Calculations on gaseous IrCp(PF3) (name: (cyclopentadienyl)(trifluorophosphine)iridium) with ωB97M-V//ωB97X-D3(BJ) (remark: not checked against measurements) yield a vertical detachment energy of the anion of 2.13 eV.
Calculations on MoOCl4 adsorbed on a full inhibitor layer of aniline (bound by aniline + OH* → C6H6N* + H2O; 4.5 per nm²) on a-Al2O3 with an OH site density of 7.2 sites/nm² (A = 1.11 nm² per cell) with transition-state theory on HSE06-D3(BJ)//r2SCAN+rVV10 (remark: not checked against measurements; its electronic state is in doubt; one patch of a glass that a learned potential made; the adsorbed precursor is ionized, so this holds only at about one per cell; the slab has a lower form; with estimated vibrations) yield an Arrhenius activation energy for molecular desorption (400 °C) of 0.60 eV, a log10 of the molecular desorption rate constant in s⁻¹ at 250 °C of 10.5, a log10 of the molecular desorption rate constant in s⁻¹ at 400 °C of 11.8 and a log10 of the molecular desorption rate constant in s⁻¹ at 550 °C of 12.6.
Calculations on Si-O bond breaking by F⁻ (aqueous, SiO_xN_y cluster model Si(NH2)3-OSiH3) (3 added explicit waters, c(etchant) = 1 mol/L, along the associative path) with r2SCAN-D4/SMD//B3LYP-D4 (remark: this method missed its lab check; the change with temperature is unreliable) yield a log₁₀(k_TST/s⁻¹) per bond (80 °C, [etchant] = 1 M) of 2.3.
Calculations on a Ga atom (with a share of the trapped electrons; neighbours O at 1.86, 1.87 and 1.87 Å; nearest metal Ga at 2.58 Å; 1.6 Å from the defect) at an O vacancy (charge 0; the missing O was bonded to 2 Ga and 1 Zn; nearest metals Ga at 1.5 Å, Ga at 1.6 Å, Zn at 2.1 Å, Zn at 3.4 Å and Ga at 3.5 Å) in amorphous In-Ga-Zn oxide (In:Ga:Zn = 1:2:1) with LAK on r2SCAN geometries (remark: such values missed their lab check; a learned potential made the glass) yield a C_Q (e²qQ/h) of ⁷¹Ga of 6.7 MHz and an electric-field-gradient (EFG) asymmetry η of 0.06.
Calculations on atomic Cl adsorbed on bare 4H-SiC(11-20) (coverage 0.93 per nm²) with r2SCAN+rVV10 yield an adsorbate net charge from Bader analysis of -0.80 e, a vacuum level shift upon adsorption of 0.17 eV and an absolute net spin population of the adsorbate from Hirshfeld analysis of 0.00 μB.
With RPBE//rev-vdW-DF2, we obtain for the NH/Cu(111) adsorption system (remark: the same calculation in rev-vdW-DF2 missed its lab check) a ΔE_form (ref. NH3(g) and H2(g)) of 1.18 eV.
Calculations on a defect pair of fluorine substituting for oxygen and an interstitial nitrogen atom (F_O–N_i) in monoclinic HfO2 [P21/c, monoclinic] (charge +1, spin 1/2, on the O site with 3 Hf at a mean 2.08 Å, about C1 symmetry, nucleus: O with 3 Hf at 2.04 to 2.14 Å, 2.5 Å from the atom with the most spin) with DD-PBE0 on HSE06 geometries (remark: this charge is never the stable one; the sign means little, as η is near 1) yield a ¹⁷O nuclear quadrupole coupling e²Qq/h of 0.85 MHz.
Calculations on the band of the Si-H stretch of SiH bonded to three Si (one mode per cell) at the reacting site before the step Si-H* + AlMe3 → Si-AlMe2* + CH4 on Si(100)-(2×1), with one H on each dimer atom (1.2 nm² cell) with rev-vdW-DF2 yield a mean bond length ⟨r⟩ of the stretching bonds of 1.505 Å.
Calculations on silicon substituting for aluminum (SiAl) in AlN (spin-polarized, total moment 1 μB at charge state 0 and 0 μB at charge state -1) with DFT-r2SCAN (remark: one charge is never the lowest (negative U)) yield a configuration coordinate displacement ΔQ for the 0/-1 transition of 2.59 amu^½ Å and a maximum displacement of any atom between the q = 0 and q = -1 geometries of 0.42 Å.
Calculations on a single gas-phase pair of neutral V atoms (energies in the center-of-mass system, collision at zero impact parameter, lowest state found) with scalar-relativistic LDA (remark: not checked against measurements) yield a closest-approach distance at 1000 eV of 0.4986 Å and a closest-approach distance at 3000 eV of 0.3339 Å.
With DFT-r2SCAN, we obtain for the 11 O atoms (those within 4 Å of the defect) at an O vacancy (charge +2; the missing O was bonded to 4 In; nearest metals In at 1.9 Å, In at 2.3 Å, In at 2.6 Å, In at 2.8 Å and In at 3.0 Å) in In2O3 in the amorphous phase (remark: not checked against measurements; a learned potential made the glass; without the cell's charged background, about 0.2 eV higher per unit of positive charge) an average initial-state O 1s core-level binding energy shift relative to the same atoms in the defect-free structure of 0.23 eV.
With rev-vdW-DF2, we obtain for Ru_5 cluster supported on a WSe2 monolayer (no reaction with the surface) (remark: the same calculation in r2SCAN+rVV10 missed its lab check) an energy of the heaped or upright form less the flat-lying form of -1.70 eV.
With RPBE//PBE0-D3(BJ), we obtain for the gas-phase reaction AlH2(Me-amd) → AlH2(CH3) + CH3NCNCH3 (Me-amd: N,N'-dimethylacetamidinate) (remark: the same calculation in ωB97M-V missed its lab check on main-group barriers; a bond opens before this saddle, over an unknown barrier) an enthalpy of activation at 298 K for a single step of 215.4 kJ/mol.
With r2SCAN-D4//ωB97X-D3(BJ), we obtain for vapor-phase SiCl2 insertion into a bond of HfF4 producing Hf(SiCl2F)F3 (remark: the same calculation in ωB97M-V missed its lab check on transition metals' reaction enthalpies) a heat of reaction ΔH at 298 K of -70.4 kJ/mol.
Calculations on ZrO2 with the monoclinic P21/c structure, Sr acceptors on 3.12% of the cation sublattice, O-site vacancies (1.56%) providing charge compensation (epitaxially strained to the (001) plane of the polar phase at 0% biaxial strain, in its own lowest-energy orientation, single Zr31SrO63 SQS) with r2SCAN+rVV10 (remark: not checked against measurements) yield a shortest pseudocubic lattice parameter of 5.066 Å, an intermediate pseudo-cubic cell parameter of 5.281 Å and a largest pseudocubic lattice parameter of 5.290 Å.
Calculations on In-site-doped InAs (F-43m) with 2.8×10²⁰ Zn atoms per cm³ (1.56% of that sublattice) (periodically arranged neutral impurities, cell dimensions from r2SCAN+rVV10 for the undoped crystal, no spin-orbit interaction) with TASK on r2SCAN geometries (remark: not checked against measurements) yield a relative band velocity at E_F (doped/undoped, with the dopant-array band-folding correction) of 0.98, an unfolded spectral weight at the Fermi wave vector k_F of 98 %, a Zn contribution to the band at the Fermi level of 1.0 % and a contribution of the replaced host atom to the band at the Fermi surface before doping of 0.4 %.